Computed values

At the r²SCAN + transition-state theory with a kT/h prefactor level, an N dangling bond (backed by two Si and one Ga) near the interface of Si3N4 on the polar faces of GaN (1.3 Å into the amorphous Si3N4 from interface 1, the Ga face, (0001), of GaN against Si3N4, total charge +1, reaction: N-H + H on an anion → bare N + H2) (remark: one path at one site in one model; more than one step, with one saddle converged; a lower spin state wasn't relaxed; no saddle lies above both ends; not checked against measurements) shows a base-10 logarithm of the zero-point-corrected forward rate in s⁻¹ at 125 °C of -39.2 and a base-10 logarithm of the zero-point-corrected forward rate in s⁻¹ at 400 °C of -17.7. According to r²SCAN+rVV10, wurtzite GaN containing 16.7 at.% erbium relative to total cations (stress-free, one quasi-random Ga40Er8N48 cell, uniform polarization reversal through the layered hexagonal structure) (remark: 4f levels left out) has a volume per cation site at the transition state of 23.84 Å3, a c/a (TS) of 1.384 and a calculated band gap Eg (at the transition state) of 1.57 eV. At the ωB97M-V/C-PCM//B3LYP-D4 level, the aqueous cleavage of the Al-O bond of Al(OH)F(H2O)-OAl(OH)2(H2O) (a cluster model of Al2O3) by OH⁻ (3 further explicit waters, etchant at 1 mol/L, hydrolysis) (remark: this method missed its lab check; the metal has fewer neighbors than in many solids, so may react far more easily than its film; the metal may hold too few waters; ωB97M-V's barriers on metals are below measured ones; forms with a further bridge, which can be much lower, were left out) shows a Gibbs free energy barrier at 25 °C (largest rise from the reactants or any preceding minimum) of 29.1 kJ mol⁻¹ and a common logarithm of the transition-state theory (TST) rate per bond per second in 1 molar etchant at 25 °C of 7.7. At the RPBE//rev-vdW-DF2 level, the reaction Al(CH3)BrCl* → Al(CH3)Cl* + Br* on Al-terminated Al3Ti(110) shows an activation barrier relative to the adsorbed reactant of 0.13 eV and a transition-state energy referenced to the vapor-phase reactant of -0.84 eV. According to r²SCAN, an O atom (bonded to 3 Ga; 3.98 Å from the defect) at an O vacancy holding two H (charge +2; as one H on metal and a hydroxyl; the missing O was bonded to 1 Ga and 3 Zn; nearest metals Zn at 1.8 Å, Zn at 1.9 Å, Zn at 2.1 Å, Ga at 2.4 Å and In at 3.4 Å) in amorphous mixed oxide of indium, gallium and zinc in the atomic proportions 1:2:1 (remark: not checked against measurements; a learned potential made the glass; without the cell's charged background, about 0.2 eV higher per unit of positive charge; with the core hole its sign may differ) has an initial-state O 1s core-level binding energy shift relative to the O average in the defect-free film of 0.59 eV and an initial-state O 1s core-level binding energy shift relative to the same atom in the defect-free structure of 0.05 eV. At the rev-vdW-DF2//r²SCAN+rVV10 level, H2S adsorbed on the clean m-WO3(001) surface (coverage 0.92 per nm², intact) (remark: not checked against measurements) shows a binding energy to the surface (negative if bound) of -0.78 eV. At the PBEsol ΔSCF on r²SCAN+rVV10 geometries level, a C atom (in C7H10Ru; bonded to 2 H and 2 C) of the adsorbed product of the step Si-H* + Ru(EtCp)(dmpd) → Si-Ru(EtCp)* + Hdmpd (dmpd = 2,4-dimethylpentadienyl) on Si(100)-(2×1):H with H–Si–Si–H dimers (coverage 0.85 per nm²) (remark: not checked against measurements; the product may have lower forms) shows a core-level C 1s binding-energy shift (relative to C bonded to 2 H and 2 C in gaseous Ru(EtCp)(dmpd)) of -0.39 eV. At the r²SCAN+rVV10 level, rutile TiO2 with 1 Sr for Ti and 1 O vacancy in 8 formula units (lowest arrangement found, stress-free, space group Cm) (remark: not checked against measurements) shows an ECN of Sr of 5.8, a largest deviation of Sr from its ideal lattice site of 0.45 Å and a largest deviation of O from its ideal lattice site of 0.59 Å.